First-principles data

crystal  space group  method  result
RbPbBr3 (rubidium lead tribromide)  R-3, #148  a learned potential, harmonic, on a structure that the potential relaxed and DFT didn't  lowest optical phonon at Γ (negative if imaginary) by a learned potential 29 cm⁻¹; highest phonon at Γ without the LO shift by a learned potential 131 cm⁻¹; lowest phonon among the waves that double the cell (negative if imaginary) by a learned potential -10 cm⁻¹; most imaginary phonon (negative, or 0 if there is none) by a learned potential -10 cm⁻¹; top of the phonon spectrum by a learned potential 150 cm⁻¹
Tl2HgTe2  Fdd2, #43  PET-MAD, harmonic (on a structure that the potential relaxed and DFT didn't)  lowest optical phonon at Γ (negative if imaginary) by a learned potential 19 cm⁻¹; highest phonon at Γ without the LO shift by a learned potential 134 cm⁻¹; lowest phonon among the waves that double the cell (negative if imaginary) by a learned potential 6 cm⁻¹; most imaginary phonon (negative, or 0 if there is none) by a learned potential -8 cm⁻¹; top of the phonon spectrum by a learned potential 136 cm⁻¹
Li2Be9H20  I-4  a learned potential, harmonic, on a structure that the potential relaxed and DFT didn't  lowest optical phonon at Γ (negative if imaginary) by a learned potential -45 cm⁻¹; highest phonon at Γ without the LO shift by a learned potential 2127 cm⁻¹; lowest phonon among the waves that double the cell (negative if imaginary) by a learned potential -88 cm⁻¹; most imaginary phonon (negative, or 0 if there is none) by a learned potential -88 cm⁻¹; top of the phonon spectrum by a learned potential 2204 cm⁻¹
AcCdInO4  Pnma, #62  PET-MAD, harmonic, on a structure that the potential relaxed and DFT didn't  lowest optical phonon at Γ (negative if imaginary) by a learned potential 42 cm⁻¹; highest phonon at Γ without the LO shift by a learned potential 515 cm⁻¹; lowest phonon among the waves that double the cell (negative if imaginary) by a learned potential 30 cm⁻¹; most imaginary phonon (negative, or 0 if there is none) by a learned potential 0 cm⁻¹; top of the phonon spectrum by a learned potential 533 cm⁻¹; mean phonon frequency by a learned potential 252 cm⁻¹